OFR2 predicts that the (101) surface of Ti4FeNi (P4/mmm) (11.3 Å film) has a computed band-gap energy of 0.00 eV.

rev-vdW-DF2 gives a CaAuAs(112̄0) slab (P6̄m2) (film thickness 15.2 Å) a computed band-gap energy of 0.00 eV.

DFT-HSE06 gives LiCd₂GaSe₂S₂ (Fmm2) a computed band-gap energy of 2.64 eV.

EV93 gives MgCdS₂ (Pna2₁) a computed band-gap energy of 3.02 eV.

DFT-HSE06 gives a WIr₂In(110) slab (P4/mmm) (film thickness 8.1 Å) a computed band-gap energy of 0.00 eV.

HISS gives a SrCa₂Au₃(110) slab (P4/mmm) (film thickness 7.7 Å) a computed band-gap energy of 0.00 eV.

DFT-HSE06 predicts that Ba₂CuSi₃ (Fmmm) has a computed band-gap energy of 0.00 eV.

DFT-PBEsol gives CsKC₂ (Pnma) a computed band-gap energy of 3.40 eV.